{"compound": "wurtzite GaN", "space_group": "No. 186", "system": "Ca(Ga)–B(Ga) complex, charge 0, spin 1/2, about Cs symmetry, nucleus: Ga with 4 N at 1.88 to 1.96 Å, 1.96 Å from the atom with the most spin, mean of 2 alike", "method": "hybrid DFT (HSE06)", "remark": "the isotropic part lacks core polarization", "smallest-magnitude principal value of the ⁶⁹Ga hyperfine tensor [MHz]": -95.1, "⁶⁹Ga principal hyperfine coupling constant (second largest in magnitude) [MHz]": -96.4, "principal value of A(⁶⁹Ga) with the greatest magnitude [MHz]": -98.5}